Calculated properties

At the HSE06 on r²SCAN geometries level, an O atom (neighbours Ga at 1.92 Å (which has 5 O), In at 2.18 Å (4 O), In at 2.35 Å (6 O), In at 2.36 Å (6 O); 4.12 Å from the defect) at an O vacancy with one H 2.5 Å away (charge 0; as H on metal; the missing O was bonded to 2 In and 2 Zn; the metals nearest to the vacant site are In at 2.3 Å, Zn at 2.4 Å, Zn at 2.4 Å, In at 2.8 Å and Zn at 2.9 Å) in amorphous InGaZnO4 (remark: a learned potential made the glass; it may ionize in a larger cell; this form is never the stable one in HSE06) shows a s-channel spin population in the atom's projector augmented-wave sphere of 0.015 electrons and a p-orbital spin population in the atom's PAW sphere of 0.047 electrons.